Simulation summary

Within DFT-HSE06, Mg incorporated on the Zn sublattice in ZnLaC (C2/m, #12) (1/8 substitution) is found to have a density of states within about 0.4 eV of the Fermi energy of 0.547 states/eV per atom. Within DFT-PBEsol, neutral C on the Ni site in Ni3C (P6322, #182) (simulation box of 24 atoms) is found to have a density of states within about 0.4 eV of the Fermi energy of 0.691 states/eV per atom. Zr incorporated on the Sc sublattice (8-fold site) in Sc5Te3 (P63/mcm, #193) (5% Zr doping) was studied in r2SCAN+rVV10, where its density of states within about 0.4 eV of the Fermi energy equals 0.784 states/eV per atom. Within DFT-HSE06, neutral Ni on the Ga site (next to 3 Ni and 3 Pd) in Ga2NiPd3La2 (P3m1, #156) (simulation box of 32 atoms) is found to have a density of states within about 0.4 eV of the Fermi energy of 0.449 states/eV per atom. Within DFT-PBEsol, a neutral vacant Ti site (next to 3 Cu, 6 Ga and 4 Ti) in Ga3CuTi3 (C2/m, #12) (simulation box of 42 atoms) is found to have a density of states within about 0.4 eV of the Fermi energy of 0.753 states/eV per atom. Al4AuZnY2 (Pm, #6) was studied in BEEF-vdW, where its density of states within about 0.4 eV of the Fermi energy equals 0.443 states/eV per atom. Within r2SCAN+D3(BJ)-ATM, MgSc2In (C2/m) is found to have a density of states within about 0.4 eV of the Fermi energy of 0.772 states/eV per atom. Within DFT-r2SCAN, Ni3PtCoFe3 (Fmmm, #69) is found to have a density of states within about 0.4 eV of the Fermi energy of 0.633 states/eV per atom, a spin polarization around the Fermi energy of -60.56 % and a highest spin moment of any atom of 3.192 Bohr magnetons. Within HISS, Ga2RuSc4Mg (R-3m, #166) is found to have a density of states within about 0.4 eV of the Fermi energy of 0.332 states/eV per atom. Within AM05, a neutral V vacancy in VTa2NbC4 (R3m) (32-atom cell) is found to have a density of states within about 0.4 eV of the Fermi energy of 0.348 states/eV per atom. Ir5Cr (Cmmm, #65) was studied in HISS, where its density of states within about 0.4 eV of the Fermi energy equals 0.516 states/eV per atom, its spin polarization around the Fermi energy equals 30.64 % and its highest spin moment of any atom equals 3.085 Bohr magnetons. Neutral Pd on the Pt site in PdPtMg2 (Cmmm, #65) (simulation box of 32 atoms) was studied in TASK, where its density of states within about 0.4 eV of the Fermi energy equals 0.222 states/eV per atom. Within DFT-r2SCAN, Tl2Co3O8 (C2/m, #12) is found to have a density of states within about 0.4 eV of the Fermi energy of 0.545 states/eV per atom, a spin polarization around the Fermi energy of -40.80 %, a VRH shear modulus G of 60.03 GPa, a polycrystalline Young's modulus (Hill) of 161.5 GPa, a highest spin moment of any atom of 0.324 Bohr magnetons and a ν_VRH of 0.345. AgTa8 (I4/mmm, #139) was studied in N12, where its density of states within about 0.4 eV of the Fermi energy equals 0.952 states/eV per atom. A neutral vacant Bi site in BiPtHf6 (Pm-3, #200) (simulation box of 32 atoms) was studied in WC, where its density of states within about 0.4 eV of the Fermi energy equals 0.976 states/eV per atom. Within DFT-HSE06, Sb incorporated on the Al sublattice in γ′-AlNi3 (Pm-3m, #221) (1/8 substitution) is found to have a density of states within about 0.4 eV of the Fermi energy of 0.223 states/eV per atom, a spin polarization around the Fermi energy of 15.08 % and a highest spin moment of any atom of 0.583 Bohr magnetons. BiV5Zr6C2 (R3m, #160) (long dopant–dopant distance) was studied in TM, where its density of states within about 0.4 eV of the Fermi energy equals 1.192 states/eV per atom. Within DFT-r2SCAN, In incorporated on the Si sublattice (site 1 of 10) in ordered Ge0.5Si6.5C (Cm, #8) (1/26 substitution) is found to have a density of states within about 0.4 eV of the Fermi energy of 0.120 states/eV per atom. A neutral Zn vacancy (next to 2 Rh and 8 Zn) in LaRhZn11 (P-1) (26-atom cell) was studied in HSEsol, where its density of states within about 0.4 eV of the Fermi energy equals 0.347 states/eV per atom. Within DFT-r2SCAN, Li incorporated on the Al sublattice in AlV2C MAX phase (1/8 substitution) is found to have a density of states within about 0.4 eV of the Fermi energy of 0.551 states/eV per atom. Within MS-B86bl, Zn6Au4Sr (P-6m2, #187) is found to have a density of states within about 0.4 eV of the Fermi energy of 0.359 states/eV per atom. Within MS1, Re incorporated on the Y sublattice in AlB2-type YB2 (P6/mmm, #191) (1/18 substitution) is found to have a density of states within about 0.4 eV of the Fermi energy of 0.269 states/eV per atom. Pt incorporated on the Pd sublattice in Zn2Pd2Ca (P4/mbm, #127) (1/12 substitution) was studied in vdW-DF3-opt2, where its density of states within about 0.4 eV of the Fermi energy equals 0.340 states/eV per atom. Within MS-B86bl, AlRh3Ca2 (R-3m, #166) is found to have a density of states within about 0.4 eV of the Fermi energy of 0.625 states/eV per atom.